Within transition-state theory on HSE06-D3(BJ)//r2SCAN+rVV10 with a ωB97M-V cluster correction, the etch step (*Si)(*SiH)2SiH + HF(g) + HF(g) → (*Si)(*SiH)2SiF + HF(g) + H2(g) (HF replacing H, with a second HF as the proton's relay) on H/Si(110) at a coverage of one H on every top-layer Si atom (cell area 1.25 nm²) (remark: r2SCAN+rVV10 missed its lab check on barriers) is found to have a log₁₀[k(25 °C)/s⁻¹] for reaction from the adsorbed complex of -12.6, a log₁₀[k(250 °C)/s⁻¹] for reaction from the adsorbed complex of -2.5 and a log₁₀[k(600 °C)/s⁻¹] for reaction from the adsorbed complex of 2.8.
The etch step (*O)3SiH + HF(g) + H2O(g) → (*O)3SiF + H2(g) + H2O(g) (HF replacing H, with H2O as the proton's relay) on α-cristobalite SiO2(101) with 4.9 Si-H per nm² (cell area 1.63 nm²) was studied in transition-state theory on HSE06-D3(BJ)//r2SCAN+rVV10 (remark: r2SCAN+rVV10 missed its lab check on barriers), where its log₁₀[k(25 °C)/s⁻¹] for reaction from the adsorbed complex equals -10.1, its log₁₀[k(250 °C)/s⁻¹] for reaction from the adsorbed complex equals -1.1 and its log₁₀[k(600 °C)/s⁻¹] for reaction from the adsorbed complex equals 3.6.
Within transition-state theory on ωB97M-V//r2SCAN+rVV10, the reaction Zn(CH3)2(g) → ZnCH3* + CH3* (dissociative adsorption; ZnCH3 goes to the P atom and CH3 to the In atom) at two top atoms that surface each other across a trough (bare In and bare P) on clean InP (110) facet (1.47 nm² supercell) (remark: r2SCAN+rVV10 missed its lab check on barriers) is found to have a lg(k/s⁻¹), adsorbed state → TS, at 400 °C of 10.8, a lg(k/s⁻¹), adsorbed state → TS, at 550 °C of 11.3 and a lg(k/s⁻¹), adsorbed state → TS, at 700 °C of 11.6.
The reaction O-H* + O-Hf(OH)3* → (O)2Hf(OH)2* + H2O (condensation; following O-H* + HfCl4 → O-HfCl3* + HCl and then O-HfCl3* + H2O → O-HfCl2(OH)* + HCl and then O-HfCl2(OH)* + H2O → O-HfCl(OH)2* + HCl and then O-HfCl(OH)2* + H2O → O-Hf(OH)3* + HCl; the grafted Hf is bonded to two O and one OH of the surface) on hydroxylated monoclinic HfO2(-111), with 2.3 terminal OH and 2.3 bridging OH per nm² (1.31 nm² cell) was studied in transition-state theory on ωB97M-V//r2SCAN+rVV10 (remark: not checked against measurements; the products lie above the transition state), where its log10 of the rate constant in s⁻¹ at 100 °C equals -0.9, its log10 of the rate constant in s⁻¹ at 200 °C equals 2.0, its log10 of the rate constant in s⁻¹ at 300 °C equals 3.9 and its log10 of the rate constant in s⁻¹ at 400 °C equals 5.2.
The etch step *IrBr + *Br → IrBr2(g) (the Ir is an adatom, and takes Br from the terrace) on Ir(111) bearing 1.0 terrace Br per nm² (1.02 nm² supercell) was studied in transition-state theory on rev-vdW-DF2//r2SCAN+rVV10 (remark: not checked against measurements; the products lie above the transition state; the saddle may be that of another motion), where its log10 of the rate constant for crossing the barrier (in s⁻¹) at 25 °C equals 8.0, its log10 of the rate constant for crossing the barrier (in s⁻¹) at 250 °C equals 9.9 and its log10 of the rate constant for crossing the barrier (in s⁻¹) at 600 °C equals 11.0.
Within transition-state theory on HSE06-D3(BJ)//r2SCAN+rVV10 with a ωB97M-V cluster correction, the reaction N-H* + WCl5 → N-WCl4* + HCl (first ligand exchange) on β-Si₃N₄ (0001) surface with NH₂ and NH densities of 6.0 and 6.0 nm⁻², respectively (1.50 nm² supercell) (remark: r2SCAN+rVV10 missed its lab check on barriers; a lower path may exist) is found to have a log10 k_int (k_int in s⁻¹, from an intermediate) at 100 °C of 5.0, a log10 k_int (k_int in s⁻¹, from an intermediate) at 200 °C of 6.6, a log10 k_int (k_int in s⁻¹, from an intermediate) at 300 °C of 7.6 and a log10 k_int (k_int in s⁻¹, from an intermediate) at 400 °C of 8.3.
The reaction O-ZnEt* → O-ZnH* + CH2=CH2 (β-hydride elimination; following O-H* + ZnEt2 → O-ZnEt* + C2H6; the grafted Zn is bonded to one O and one OH of the surface) on hydroxylated wz-ZnO(0001) with 5.6 bridging OH per nm² (1.08 nm² supercell) was studied in transition-state theory on rev-vdW-DF2//r2SCAN+rVV10 (remark: not checked against measurements; the polar slab has an unscreened field), where its log10 of the rate constant in s⁻¹ at 100 °C equals -9.0, its log10 of the rate constant in s⁻¹ at 200 °C equals -4.5, its log10 of the rate constant in s⁻¹ at 300 °C equals -1.6 and its log10 of the rate constant in s⁻¹ at 400 °C equals 0.5.
Within transition-state theory on HSE06-D3(BJ)//r2SCAN+rVV10, the ligand transfer F* + Si(CH3)4 → CH3* + SiF(CH3)3, which hands CH3 to a top Zr atom (originally bonded to 6 F) on β-ZrF₄(-111) slab (1.80 nm² supercell) (remark: r2SCAN+rVV10 missed its lab check on barriers) is found to have a log10 of the rate coefficient in s⁻¹ for crossing the activation barrier from the adsorbed state, 150 °C of -12.0, a log10 of the rate coefficient in s⁻¹ for crossing the activation barrier from the adsorbed state, 250 °C of -7.5 and a log10 of the rate coefficient in s⁻¹ for crossing the activation barrier from the adsorbed state, 350 °C of -4.5.